When the neutral arsenic vacancy in B4P2AsSb [P-4m2, No. 115] (32-atom supercell, elemental reference states) is calculated with HSE06 (remark: doubtful: it includes the strain energy of another functional's geometry), the formation energy is 5.9 eV.